DFT results

1. amorphous In-Zn mixed oxide with a molar In-to-Zn ratio of 1:5, O atom (bonded to 3 Zn at 1.88 to 1.94 Å), quenched, defect-free, sample ID 6: HSE06 on r2SCAN geometries (remark: such values missed their lab check; a learned potential made the glass; the sign means little, as η is near 1) oxygen-17 quadrupolar coupling C_Q -2.84 MHz
2. HF-mediated Al–N bond scission in the AlN model cluster AlCl₂(H₂O)-NH₂ in water, 3 additional explicit water molecules, 1 M etchant, pathway in which the metal first binds the incoming group: LC-ωPBE-D3(BJ)/SMD//B3LYP-D4 (remark: this method missed its lab check; includes the metal's uptake of water; the metal may hold too few waters) relative Gibbs energy of the pre-reactive complex (25 °C, separated reactants as zero) -17.6 kJ mol⁻¹, ΔG‡(TS1) vs. separated reactants (Al–F formation, 25 °C) 37.4 kJ mol⁻¹, G(intermediate) − G(separated reactants) at 25 °C (bond intact, new non-aqua ligand on the metal) -38.8 kJ mol⁻¹, Gibbs energy of the Al–N cleavage/H-transfer transition state TS2 at 25 °C relative to the reactants at infinite separation 18.7 kJ mol⁻¹, relative free energy of the product complex (PC) at 25 °C, with the sum of the isolated reactants set to zero -41.2 kJ mol⁻¹
3. amorphous Ga-Zn mixed oxide with a molar Ga-to-Zn ratio of 1:1, O atom (bonded to 2 Ga and 1 Zn; 3.02 Å from the defect) (the higher in coupling of 2 such) at an O vacancy holding two H (charge 0; as two H on metals; the missing O was bonded to 2 Ga and 1 Zn; nearest metals Ga at 1.8 Å, Ga at 2.1 Å, Zn at 2.1 Å, Ga at 3.5 Å and Zn at 3.7 Å): HSE06 on r2SCAN geometries (remark: such values missed their lab check; a learned potential made the glass) oxygen-17 quadrupolar coupling C_Q 6.58 MHz
4. a bilayer of MoSSe (S-Mo-Se from the bottom) on MoSSe (Se-Mo-S from the bottom) with its upper layer shifted 1/6 of the cell's long diagonal from AbA AbA stacking, at -2% biaxial strain, sites lettered from the bottom, anions in capitals, AbA BcB is at 1/3: r2SCAN+rVV10 (remark: not checked against measurements) ΔE_tot w.r.t. AbA BcB stacking 44.09 meV per unit cell, vdW gap d_vdW (atomic plane to atomic plane) 3.444 Å, Δφ (electrostatic potential in vacuum, above minus below) -10.0 mV
5. orthorhombic titanium disilicide (Cmcm), tantalum impurity atoms dissolved, chemical potentials bounded by the elemental phases or spontaneous vacancy formation, competing compounds not considered: RPBE on r2SCAN geometries (remark: not checked against measurements) equilibrium Ea for interstitial diffusion from the ground-state site, Ti-rich 5.80 eV, equilibrium Ea for interstitial diffusion from the ground-state site, Si-rich 7.13 eV
6. a-In–Ga–Zn–O with cation ratio In:Ga:Zn = 2:1:3, O atom (neighbours Zn at 1.86 Å (which has 3 O), In at 2.15 Å (6 O), In at 2.17 Å (6 O), In at 2.31 Å (5 O); 2.54 Å from the defect) at an O vacancy (charge 0; the missing O was bonded to 2 In, 1 Ga and 1 Zn; nearest metals Ga at 1.7 Å, In at 2.1 Å, In at 2.4 Å, Zn at 2.7 Å and Zn at 2.9 Å), broadened by 1 eV, energy scale aligned to the experimental peak of ZnO: LAK with a full core hole on r2SCAN geometries (remark: not checked against measurements; a learned potential made the glass; it may ionize in a larger cell) oxygen K-edge photoabsorption cross section at peak 1 of 3 1.10 Mb, oxygen K-edge photoabsorption cross section at peak 2 of 3 0.56 Mb, O K-edge absorption cross section at the 3rd of 3 peaks 0.58 Mb
7. reaction Al(N(CH3)2)3* → Al(N(CH3)2)2* + N(CH3)2* on Al-terminated θ-CuAl2(001) precovered with 6.6 I per nm², surface cell area 1.83 nm²: rev-vdW-DF2 (remark: this method missed its lab check on clean surfaces' barriers; the surface itself rearranges; only an estimate, as no saddle converged; further bonds break past the saddle) Ea from the adsorbed reactant 4.00 eV, apparent activation energy relative to the gas-phase reactant 3.26 eV
8. amorphous In-Ga mixed oxide with a molar In-to-Ga ratio of 2:1, Ga atom (bonded to 4 O; 3.48 Å from the defect) at an O vacancy holding one H (charge -1; as H on metal; the missing O was bonded to 3 In and 1 Ga; nearest metals In at 1.9 Å, Ga at 2.1 Å, In at 2.1 Å, In at 2.6 Å and In at 3.3 Å): r2SCAN meta-GGA (remark: such values missed their lab check; a learned potential made the glass; the structure isn't a minimum in HSE06; it may ionize in a larger cell; metals trap two of the electrons, and in HSE06 such forms are almost never as stable as charge +1) ⁷¹Ga quadrupole coupling C_Q (eQV_zz/h) 14.8 MHz, asymmetry parameter η of the electric field gradient tensor 0.81
9. the gas-phase ligand exchange Ni(dmap)2 + SiH(CH3)3 → NiH(dmap) + Si(CH3)3(OCH(CH2N(CH3)2)(CH3)), dmap: 1-dimethylamino-2-propoxide: PW6B95-D3(BJ)//ωB97X-D3(BJ) (remark: not checked against measurements) enthalpy of activation at 298 K (singlet pathway, from separated reactants) 69.8 kJ mol⁻¹
10. I on tetragonal MoSi₂(112), Si-terminated and precovered with 2.4 (CH₃)₃CN fragments/nm², surface cell area 1.65 nm²: rev-vdW-DF2 net Bader charge of the adsorbate -0.44 e, ΔΦ (after minus before adsorption) 0.29 eV, highest adsorbate normal-mode frequency (harmonic approximation) 97 cm-1
11. amorphous In-Zn mixed oxide with a molar In-to-Zn ratio of 5:1, In atom (bonded to 5 O; to 6 O without the defect; 2.10 Å from the defect) at an O vacancy (charge 0; the missing O was bonded to 3 In; nearest metals In at 1.6 Å, In at 1.9 Å, In at 2.1 Å, In at 3.6 Å and In at 3.6 Å): LAK on r2SCAN geometries (remark: such values missed their lab check, which had only other elements; a learned potential made the glass) ¹¹⁵In quadrupole coupling C_Q (eQV_zz/h) -247 MHz
12. the reaction SiCl4* → SiCl3* + Cl* on Ni(111): RPBE//rev-vdW-DF2 (remark: not checked against measurements) ΔE of reaction with adsorbates at infinite separation -0.75 eV